Calculated properties

Q: What does r²SCAN+DMFT at 600 K with J = 0.44 eV and a fixed double counting give for pyrite-type CoTe2 (j: 0.44, double counting: fixed, bands: r2scan, kelvin: 600)?
A: The magnetic-ion PDOS normalized to the total DOS at the poorer DMFT gap edge (0 when the gap is absent or determined by a wide band) is 0.00 %.